Computed values

triclinic calcium vanadium oxide (Ca2V2O7) in P-1, +1% isotropic strain within the (001) plane; r2SCAN; maximum distance from O to its first-shell neighbors: 1.857 Å; perpendicular strain ε_⊥ along the (001) normal: -0.681 %
YRu2GaSi in I4mm; MACE-MPA-0 (machine-learned potential); bulk modulus: 110 GPa
LaYAuZn in P4mm; PBEsol; bulk modulus: 70 GPa
tetragonal SrHfO3 in I4/mcm, +1% isotropic strain within the (001) plane; PET-OMAD-S+D3(BJ) (machine-learned potential); average volume per atom: 13.4 Å^3/atom
rhombohedral Ba2NF in R-3m, at 4 gigapascals; DD-RSH-CAM; computed E_g^dir: 2.415 eV
monoclinic Zr8AgAuIn2 intermetallic in C2/m, +3% isotropic strain within the (001) plane; r2SCAN; maximum distance from Zr to its first-shell neighbors: 3.201 Å; perpendicular strain ε_⊥ along the (001) normal: -4.291 %
tetragonal Ti4RhPd intermetallic in P4/mmm, -3% isotropic strain within the (001) plane; PET-OMat-S (machine-learned potential); strain energy E_s: 12.45 meV/atom; mean in-plane stress σ_∥ (positive = tensile): -3.315 GPa
cubic LiTiCu4 intermetallic in F-43m; PBEsol; mean density of states in a window of roughly ±0.2 eV centred on E_F: 0.759 states/eV per atom; VRH shear modulus G: 55.56 GPa; Young's modulus (Voigt–Reuss–Hill average): 145.1 GPa; elastic tensor component C11: 178.0 GPa; elastic tensor component C12: 97.29 GPa; elastic tensor component C44: 68.85 GPa